Computed values

1. wurtzite AlN with Ca on 8.33% of the cation sites and Ta on 4.17% of the cation sites, stress-free, one quasi-random Al42Ca4Ta2N48 cell, single domain: r2SCAN meta-GGA (remark: not checked against measurements) elastic tensor component C11 340 GPa, elastic tensor component C12 133 GPa, elastic tensor component C13 115 GPa, elastic tensor component C33 302 GPa, elastic tensor component C44 105 GPa
2. C-type Y2O3, Mg substituting for Y (Mg_Y), at the 24d position, 6 × O at ⟨d⟩ = 2.28 Å: DD-RSH-CAM r_min(Mg–O), charge state q = 0 2.02 Å, Mg dopant offset from the lattice site at q = 0 0.23 Å, r_min(Mg–O), charge state q = -1 2.18 Å, Mg dopant offset from the lattice site at q = -1 0.03 Å
3. aqueous cleavage of the Si-Cl bond of Si(OSiH3)(OH)2-Cl (a cluster model of SiO2 with leftover Cl) by water, pure water, 3 explicit water molecules added, direct reaction, no adduct formed: ωB97M-V/SMD//B3LYP-D4 (remark: this method missed its lab check) Gibbs free energy of the reactant complex relative to the separated reactants at 25 °C 7.6 kJ mol⁻¹, Gibbs free energy of the transition state (Si–O formation, Si–Cl cleavage and H transfer) relative to the separated reactants at 25 °C 39.6 kJ mol⁻¹, G(product complex) − G(separated reactants) at 25 °C -20.2 kJ mol⁻¹
4. (111) surface of platinum carrying 0.9 Cl per nm² on the terrace, etch step *Pt + *Cl → PtCl(g) (the Pt is an adatom, and takes Cl from the terrace), 1.07 nm² surface cell: r²SCAN+rVV10 (remark: its electronic state is in doubt; the saddle may be that of another motion) zero-point correction to the activation barrier -0.01 eV
5. the gas-phase dissociative ionization e⁻ + SiEt(NMe2)2 → SiEt(NMe2)⁺ + NMe2 + 2 e⁻: r²SCAN-D4//ωB97X-D3(BJ) (remark: not checked against measurements) thermochemical reaction threshold ΔE(0 K) 9.48 eV
6. SiI3CH3 adsorbed on Si-terminated Mo3Si(110): RPBE//rev-vdW-DF2 (remark: the same calculation in rev-vdW-DF2 missed its lab check) adsorption energy E_ads (negative = bound) -0.51 eV, formation energy relative to CH4(g), SiH4(g), HI(g) and H2(g) -2.10 eV
7. Hf0.5Zr0.5O2 in the tetragonal P42/nmc structure with Ta replacing 6.25% of the cations and N replacing 3.12% of the anions, stress-free, Hf15Zr15Ta2O62N2 SQS supercell, one configuration: r²SCAN+rVV10 (remark: the cell is held, and may deform if free) mean Born charge of tantalum 5.91 e, mean Born charge of hafnium 5.34 e, mean Born charge of zirconium 5.40 e, mean Born charge of oxygen -2.69 e, mean Born charge of nitrogen -3.16 e
8. amorphous form of InGaZnO4, O atom (bonded to 4 Zn; 3.13 Å from the defect) at an O vacancy (charge 0; the missing O was bonded to 1 In, 1 Ga and 1 Zn; nearest metals Ga at 1.7 Å, Zn at 1.8 Å, In at 2.4 Å, Zn at 3.2 Å and In at 3.4 Å): r2SCAN meta-GGA (remark: not checked against measurements; a learned potential made the glass; with the core hole its sign may differ) initial-state O 1s core-level shift (CLS) from the mean O binding energy in the defect-free film 0.29 eV, defect-induced initial-state shift in the O 1s binding energy of the same atom 0.10 eV
9. the aqueous conversion of [Ga(C4H5NO4)(H2O)3]⁺ (octahedral, singlet, ligand bound by 1 amine N and 2 carboxyl O) to [Ga(C4H6NO4)(OH)(H2O)3]⁺ (octahedral, singlet, ligand bound by 1 amine N and 1 carboxyl O, protonated at carboxyl O), balanced by liquid water; ligand, in any protonation state: iminodiacetate: PBE0-D3(BJ)/SMD//B3LYP-D4 with no outer waters (remark: not checked against measurements) change in standard Gibbs free energy at 25 °C 41.3 kJ mol⁻¹
10. Mo((CH3)3CN)2(N(CH3)2)2 adsorbed on Mo(321) precovered with 5.4 Al per nm², surface cell area 1.67 nm²: rev-vdW-DF2 (remark: this method missed its lab check on clean surfaces) adsorption energy E_ads (negative = bound) -2.97 eV
11. Ru(0001), with a quarter layer of O in hcp hollows (2×2), N atom (in FN; bonded to F, and to 3 Ru of the surface) of reacted NF3 (split into FN (on Ru) and 2 × F (on Ru)), coverage 0.99 per nm²: PBEsol ΔSCF on r²SCAN+rVV10 geometries (remark: its lab check passed, but had no case like this; other products may be lower) binding energy E_b of the nitrogen 1s level with respect to the Fermi energy after calibration to one experimental line 399.30 eV
12. gas-phase dissociative electron attachment e⁻ + SiMe2I2 → SiMeI2⁻ + CH3: PBE0-D3(BJ)//ωB97X-D3(BJ) (remark: not checked against measurements) thermochemical reaction threshold ΔE(0 K) 1.16 eV
13. gaseous InMe2(iBu), name: isobutyldimethylindium: ωB97X-D3(BJ) centre-to-ligand In–C distance 2.161 Å, C-In-C bond angle (min.) 118 degrees, ∠(C–In–C)_max 125 degrees
14. gas-phase reaction Rh(MeCp)(CO)2 → Rh(CO)2 + MeCp: CCSD(T)//PBE0-D3(BJ) (remark: not checked against measurements) BDE at 298 K 390.7 kJ mol⁻¹
15. 12.5% Ce-substituted polar orthorhombic HfO2 (Pca21) with layer-by-layer dopant filling of adjacent cation planes normal to b, zero stress, Hf28Ce4O64 supercell, homogeneous switching via Pbcm with O atoms crossing the cation planes: r2SCAN meta-GGA (remark: the same calculation in r2SCAN+rVV10 missed its lab check; real films switch at far lower fields) intrinsic E_c from the steepest slope of the path (forward) 16.6 MV/cm, intrinsic coercive field from the maximum slope of the switching path, backward 16.7 MV/cm
16. amorphous mixed oxide of indium, gallium and zinc in the atomic proportions 4:2:3, Ga atom (bonded to 4 O; 3.92 Å from the defect) at an O vacancy holding two H (charge +2; as one H on metal and a hydroxyl; the missing O was bonded to 3 In and 1 Zn; nearest metals In at 2.0 Å, Zn at 2.1 Å, In at 2.3 Å, In at 2.7 Å and Ga at 3.1 Å): r2SCAN meta-GGA (remark: not checked against measurements; a learned potential made the glass; without the cell's charged background, about 0.2 eV higher per unit of positive charge; with the core hole its sign may differ) initial-state Ga 1s core-level shift (CLS) from the mean Ga binding energy in the defect-free film 0.21 eV, defect-induced initial-state shift in the Ga 1s binding energy of the same atom -0.05 eV
17. amorphous mixed oxide of indium, gallium and zinc in the atomic proportions 1:3:2, Zn atom (bonded to 4 O; 2.92 Å from the defect) at interstitial H (charge -1; as a hydroxyl; nearest metals Ga at 2.3 Å, Zn at 2.6 Å, Ga at 2.7 Å, Zn at 2.9 Å and Zn at 3.3 Å): r2SCAN meta-GGA (remark: not checked against measurements; a learned potential made the glass; metals trap two of the electrons, and in HSE06 such forms are almost never as stable as charge +1; without the cell's charged background, about 0.2 eV higher per unit of positive charge; with the core hole its sign may differ) initial-state Zn 1s core-level shift (CLS) from the mean Zn binding energy in the defect-free film 0.06 eV, defect-induced initial-state shift in the Zn 1s binding energy of the same atom 0.35 eV
18. gaseous ReO3(OH), name: hydroxotrioxorhenium: CCSD(T)//ωB97X-D3(BJ) (remark: not checked against measurements) vertical ionization energy 12.09 eV, AIE 11.69 eV, EA (vertical) 0.64 eV, adiabatic electron affinity (AEA) 1.55 eV, anion VDE 2.23 eV
19. gaseous InH2(OH2), name: aquadihydridoindium: binary-encounter-Bethe (BEB) theory on Hartree-Fock orbitals with an ωB97M-V threshold (remark: not checked against measurements) electron-impact ionization rate constant (Maxwellian EEDF, T_e = 2 eV) 8.4e-16 m³/s, electron-impact ionization rate constant (Maxwellian EEDF, T_e = 3 eV) 4e-15 m³/s, electron-impact ionization rate constant (Maxwellian EEDF, T_e = 5 eV) 1.7e-14 m³/s, electron-impact ionization rate constant (Maxwellian EEDF, T_e = 10 eV) 6.6e-14 m³/s
20. cleavage of iodine from surface-bound SiF3I, with SiF3 and I both staying adsorbed, on tetragonal MoSi2(112) terminated by silicon: RPBE//rev-vdW-DF2 (remark: the reactant is unbound in this method, so this means little) activation energy (E_a) relative to the adsorbed reactant state 0.47 eV
21. gaseous TeMeBr, name: bromo(methyl)tellurium: r²SCAN-D4//ωB97X-D3(BJ) (remark: not checked against measurements) vertical ionization energy 8.08 eV, AIE 8.06 eV, EA (vertical) 0.66 eV, adiabatic electron affinity (AEA) 1.72 eV, anion VDE 2.51 eV
22. surface-bound HCOO on the (111) facet of rhodium, surface cell area 1.01 nm²: r²SCAN+rVV10//rev-vdW-DF2 (remark: the slab's lower magnetic state isn't used) integral formation energy per adsorbate at 8.9 nm⁻² coverage, vs. H2O(g), CH4(g) and H2(g) 1.53 eV, integral formation energy per adsorbate at 9.9 nm⁻² coverage, vs. H2O(g), CH4(g) and H2(g) 1.87 eV
23. hydroxylated α-quartz SiO2(0001) with 9.7 geminal silanols per nm², etch step (*O)2Si(OH)2 + HF(g) + NH3(g) → (*O)SiF(OH)2 + *OH + NH3(g) (HF breaking the Si-O back bond, with NH3 as the proton's relay), 1.44 nm² surface cell: RPBE//r²SCAN+rVV10 (remark: not checked against measurements; a better way to the gas may need less) product desorption energy 0.08 eV
24. AlTi (P4/mmm), interstitial P diffusion, highest-lying saddle configuration for diffusion in 3D, phosphorus neighboured by 3 Al and 3 Ti, host aluminum dislodged from lattice sites: r2SCAN meta-GGA (remark: run without spin, though r2SCAN would give the crystal moments; rough, from a coarse k-mesh) relaxation volume ΔV_rel 22.0 Å³